Calculated properties

According to r2SCAN, PtRu3Y2Si4 (No. 115) has a real part of the dielectric function at 633 nm of 4.8 and an imaginary permittivity ε″ at 633 nm of 15. According to r2SCAN, GaAuIrLa2 (No. 11) has an electron occupation of the 5d subshell per lanthanum atom of 2.1, a centroid of the occupied La 5d PDOS (E_F = 0) of -2.49 eV, an electron occupation of the 4f subshell per lanthanum atom of 0.2, a centroid of the occupied La 4f PDOS (E_F = 0) of -2.02 eV, an electron occupation of the 5d subshell per iridium atom of 8.0 and a centroid of the occupied Ir 5d PDOS (E_F = 0) of -2.67 eV. At the r2SCAN level, barium hexafluoropalladate (No. 148) shows a heat of formation of -2.56 eV/atom. According to r2SCAN, Ta2CeBa2N6 (No. 139) has an ab-plane effective electron mass of 1.8 m0.